Simulation summary

crystal  symmetry  functional  remark  formation energy from the elements [eV/atom]  experimental value
YPdZn2Al  Imm2  BEEF-vdW  -  -0.52  -
BaRhCl6  R-3m  MS0  -  -1.36  -
NbMoCo6  P4/mmm  r²SCAN  -  0.08  -
SrMgO2  P4/nmm  MS2  -  -2.78  -
Pb2SnS2Te  P3m1  PET-MAD-S 1.6 (machine-learned potential)  -  -0.54  -
TaPtSi  P63mc  PET-OMat-S (machine-learned potential)  -  -0.54  -
NaMgCuSe2  P2/c  MACE-MPA-0 (machine-learned potential)  -  -0.84  -
pyrite-type lead dioxide  Pa-3  GGA-PBEsol  -  -0.85  PbO2 (P42/mnm): formation enthalpy = -66.3 kcal/mol (298 K)
GeBiSe3  P-31m  MACE-MPA-0+D3(BJ) (machine-learned potential)  -  -0.36  -
K2Pt3Te4  Fmmm  PET-OMAD-S (machine-learned potential)  -  -0.48  -
MgScRh  P-62m  r2SCAN+rVV10  doubtful: it includes the strain energy of another functional's geometry  -0.60  -
HfNb3Se6  R-3  r²SCAN  -  -1.03  -
RbBeBr2Cl  Cmc21  AM05  doubtful: it includes the strain energy of another functional's geometry  -1.48  -
Pb3MgS4  R-3m  BEEF-vdW  -  -0.81  -
AgCu3Pt2  P3m1  GGA-PBEsol  -  -0.06  -
TaPt2S3TeSe2  Cm  rev-vdW-DF2  doubtful: it includes the strain energy of another functional's geometry  -0.55  -
PtPdAgIn  Pmmm  optB88-vdW  -  -0.34  -
KNaLiAs  R3m  GGA-PBEsol  -  -0.44  -
SnGe2SiO8  C2/m  GGA-PBEsol  -  -1.95  -
RbCu4P3  R-3m  HSE  -  -0.05  -
MgCdO2  R3m  LDA  -  -2.00  -
BaSrCdSb2  Cmc21  MACE-MPA-0 (machine-learned potential)  -  -0.87  -
Fr2ZnF5  P4/mmm  optB88-vdW  doubtful: it includes the strain energy of another functional's geometry  -2.44  -
AlGa2P2Sb  Cm  LAK  doubtful: it includes the strain energy of another functional's geometry  -0.46  -